Simulation summary

CH₃OH(ads) → CH₂OH(ads) + H(ads) on Rh(111) at an O precoverage of 11.9 nm⁻², 1.01 nm² cell
functional: rev-vdW-DF2
remark: the barrier may be too high, as the path starts above the reactants' lowest state
C–H distance in the transition state, breaking bond: 1.65 Å
rigid-slab imaginary frequency at the first-order saddle point, given as a positive number: 847 cm-1
net Bader charge of the adsorbate at the transition state: 0.24 e
zero-point vibrational energy correction to the forward reaction barrier: -0.17 eV

cyclo[CH(CH₂CH₃)CH₂CH₂CH₂CH₂]* → cyclo[C(CH₂CH₃)CH₂CH₂CH₂CH₂]* + H* on Co/Si-terminated CoSi₂(110)
functional: rev-vdW-DF2
C–H distance in the transition state, breaking bond: 1.74 Å
rigid-slab imaginary frequency at the first-order saddle point, given as a positive number: 705 cm-1
net Bader charge of the adsorbate at the transition state: -0.26 e
zero-point vibrational energy correction to the forward reaction barrier: -0.11 eV

elementary step chd* → cyclo[CH₂CHCHCHCHCH]* + H* on Ru(0001) with coadsorbed C₂H₅ at 4.9 per nm², 1.02 nm² cell, chd: 1,3-cyclohexadiene
functional: rev-vdW-DF2
remark: the layer has a lower arrangement that the search missed; the layer rearranges into a higher form than its reference, and a lower one may exist; the search may have missed a lower arrangement of the layer
C–H distance in the transition state, breaking bond: 1.37 Å
rigid-slab imaginary frequency at the first-order saddle point, given as a positive number: 607 cm-1
net Bader charge of the adsorbate at the transition state: -0.42 e
zero-point vibrational energy correction to the forward reaction barrier: -0.11 eV

reaction MoO2(acac)2* → MoO2(CH3C(O)CHC(CH2)O)(acac)* + H* on Mo(321) precovered with 5.4 Si per nm², 1.67 nm² cell, acac: acetylacetonate
functional: rev-vdW-DF2
C–H distance in the transition state, breaking bond: 1.55 Å
rigid-slab imaginary frequency at the first-order saddle point, given as a positive number: 1018 cm-1
net Bader charge of the adsorbate at the transition state: -2.35 e
zero-point vibrational energy correction to the forward reaction barrier: -0.21 eV

reaction Ir(C2H4)2(acac)* → Ir(CH3C(O)CC(CH3)O)(C2H4)2* + H* on Ir(111) precovered with 6.2 CH3 per nm², 1.61 nm² cell, acac: acetylacetonate
functional: rev-vdW-DF2
C–H distance in the transition state, breaking bond: 1.57 Å
rigid-slab imaginary frequency at the first-order saddle point, given as a positive number: 770 cm-1
net Bader charge of the adsorbate at the transition state: -0.29 e
zero-point vibrational energy correction to the forward reaction barrier: -0.18 eV

bond-breaking step that turns adsorbed CH₃CCH into adsorbed CH₂CCH plus hydrogen adatom on Al/Ru-terminated RuAl(110)
functional: rev-vdW-DF2
C–H distance in the transition state, breaking bond: 1.64 Å
rigid-slab imaginary frequency at the first-order saddle point, given as a positive number: 765 cm-1
net Bader charge of the adsorbate at the transition state: -1.17 e
zero-point vibrational energy correction to the forward reaction barrier: -0.15 eV

reaction ZrCpCl3* → Zr(cyclo[CCHCHCHCH])Cl3* + H* on Si-terminated ZrSi2(021) (axes c < a < b)
functional: rev-vdW-DF2
remark: the barrier may be too low, as DFT didn't follow the whole path
C–H distance in the transition state, breaking bond: 1.58 Å
rigid-slab imaginary frequency at the first-order saddle point, given as a positive number: 490 cm-1
net Bader charge of the adsorbate at the transition state: -0.97 e
zero-point vibrational energy correction to the forward reaction barrier: -0.18 eV

reaction Ni(Me-amd)2* → Ni(CH3NC(CH3)NCH2)(Me-amd)* + H* on Ni/Si-terminated NiSi(111) precovered with 2.6 Si per nm², 1.54 nm² cell, Me-amd: N,N'-dimethylacetamidinate
functional: rev-vdW-DF2
remark: the saddle has no imaginary mode on a rigid slab; DFT didn't follow the whole path
C–H distance in the transition state, breaking bond: 2.26 Å
net Bader charge of the adsorbate at the transition state: -0.77 e
zero-point vibrational energy correction to the forward reaction barrier: -0.22 eV

reaction Ni(iPr-dad)2* → Ni(CH3CH(CH3)NCHCHNC(CH3)CH3)(iPr-dad)* + H* on Al/Ni-terminated NiAl(110) precovered with 4.9 C2H5 per nm², 1.64 nm² cell, iPr-dad: 1,4-diisopropyl-1,4-diazabutadiene
functional: rev-vdW-DF2
remark: the barrier may be too high, as the path starts above the reactants' lowest state
C–H distance in the transition state, breaking bond: 1.86 Å
rigid-slab imaginary frequency at the first-order saddle point, given as a positive number: 395 cm-1
net Bader charge of the adsorbate at the transition state: -0.05 e
zero-point vibrational energy correction to the forward reaction barrier: -0.21 eV

the reaction Pt(CH3)2(cod)* + O* → Pt(CH2)(CH3)(cod)* + OH* on Pt(111), cod: 1,5-cyclooctadiene
functional: rev-vdW-DF2
remark: a lower path, on which other bonds change too, may exist; a much lower path may exist
C–H distance in the transition state, breaking bond: 1.31 Å
transition-state H–O distance for the bond being formed: 1.58 Å
rigid-slab imaginary frequency at the first-order saddle point, given as a positive number: 646 cm-1
net Bader charge of the adsorbate at the transition state: -0.09 e
zero-point vibrational energy correction to the forward reaction barrier: -0.08 eV

CH₃OH* → CH₂OH* + H* step on the (101) face of Al/Cu-terminated θ-CuAl₂
functional: rev-vdW-DF2
C–H distance in the transition state, breaking bond: 1.63 Å
rigid-slab imaginary frequency at the first-order saddle point, given as a positive number: 1096 cm-1
net Bader charge of the adsorbate at the transition state: -0.57 e
zero-point vibrational energy correction to the forward reaction barrier: -0.17 eV

H elimination from adsorbed Pt(CH₃)₂(CO)₂ to adsorbed Pt(CH₂)(CH₃)(CO)₂ on Si-terminated PtSi(011) (lattice axes b < a < c) carrying 5.7 I/nm², 1.58 nm² cell
functional: rev-vdW-DF2
remark: the surface itself rearranges
C–H distance in the transition state, breaking bond: 1.28 Å
rigid-slab imaginary frequency at the first-order saddle point, given as a positive number: 678 cm-1
net Bader charge of the adsorbate at the transition state: -0.29 e
zero-point vibrational energy correction to the forward reaction barrier: -0.18 eV